| Compound | Symmetry | Functional | Result |
|---|---|---|---|
| tetragonal LaRu2SiP | I4mm | r²SCAN | worst-axis resistivity scaling figure of merit ρ0 × λ 23.0 ×10⁻¹⁶ Ω m² |
| monoclinic Pd5Pt5In2 | C2/m | r²SCAN | ε″ (interband, 3 eV) 11; ε″ (interband, 5 eV) 5.2 |
| triclinic Li2Ag(CO3)2 | P-1 | r²SCAN | electric field gradient Vzz at C 2.95 ×10²¹ V/m²; asymmetry parameter η of the C EFG tensor 0.16 |
| orthorhombic YSc5Mg6 | Immm | r²SCAN | reflectivity (450 nm) 53 %; reflectivity (550 nm) 58 %; reflectivity (633 nm) 57 %; reflectivity (650 nm) 57 % |
| rhombohedral La2Pt15Au2 | R-3m | r²SCAN | Bader partial charge averaged over La sites 1.82 e; Bader partial charge averaged over Pt sites -0.24 e; Bader partial charge averaged over Au sites -0.02 e |
| orthorhombic Ta4Ga2N | Pbam | r²SCAN | incompressibility 212 GPa |
| tetragonal Fe2MnSn | I4mm | r²SCAN | 11 component of the elastic stiffness tensor in Voigt notation 158 GPa; 12 component of the elastic stiffness tensor in Voigt notation 91.8 GPa; 13 component of the elastic stiffness tensor in Voigt notation 89.7 GPa; 33 component of the elastic stiffness tensor in Voigt notation 154 GPa; 44 component of the elastic stiffness tensor in Voigt notation 46.3 GPa; 66 component of the elastic stiffness tensor in Voigt notation 98.8 GPa |
| monoclinic Ta2RhIrSn2 | Pm | r²SCAN | distance to the convex hull 0.0 meV/atom; cohesive energy (E_coh) 6.41 eV atom⁻¹; mass density 12.62 g/cm³; E_form (SOC) -0.574 eV atom⁻¹ |
| orthorhombic KBeCrTe3 | Cmcm | r²SCAN+rVV10 | modulus of the Cr atomic spin moment with SO coupling 3.28 Bohr magnetons; total spin moment M_spin with spin–orbit coupling (SOC) 3.07 μB per formula unit |
| cubic ScRuPdGa | F-43m | r²SCAN | volume 15.1 Å^3/atom |
| tetragonal Cs2ReI2Br4 | I4/mmm | r²SCAN+rVV10 | effective mass of electrons 4.40 m_0 |
| tetragonal Mg2PdPt | I4/mmm | r²SCAN | electric field gradient Vzz at Mg -0.48 ×10²¹ V/m²; asymmetry parameter η of the Mg EFG tensor 0.00; Mg quadrupolar coupling magnitude 2.32 MHz; highest nuclear quadrupole resonance frequency of magnesium 0.696 MHz; electric field gradient Vzz at Pd 4.75 ×10²¹ V/m²; asymmetry parameter η of the Pd EFG tensor 0.00 |
| LaCeO2Se | P3m1 | r²SCAN shifted to the HSE06 gap | calculated offset of the absorption onset above the band gap 0.09 eV; photon energy hν at the 10 per micron onset of direct absorption 2.83 eV; α_dir(589 nm) 0.00 per μm; ideal solar cell efficiency η (thickness L = 0.5 μm, direct absorption) 7.2 % |
| BaAu2As2 | P21/m | r²SCAN | As 4p electron count per atom (filled states) 4.0; occupied As 4p band centre relative to EF -3.32 eV |
| cubic TiVFe4 | F-43m | r²SCAN | volume dependence of the magnetic moment, ∂ln m/∂ln V 1.30; inverse volume compressibility 140 GPa |
| C10H8ClCuN2S | P-1 | r²SCAN+rVV10 | hole effective mass at 11 degrees from the crystallographic c direction 6.4 m_0; hole mass 7° off [11−1] 20 m_0; hole mass 10° off [1−10] 40 m_0 |